DFT results

H2O adsorbate on Rh(111) precovered with ethylcyclopentadienyl at an areal density of 1.9 nm⁻², periodic surface cell of 1.57 square nanometres by RPBE//rev-vdW-DF2 (remark: the same calculation in rev-vdW-DF2 missed its lab check on clean surfaces) => adsorption energy (negative if bound) -0.10 eV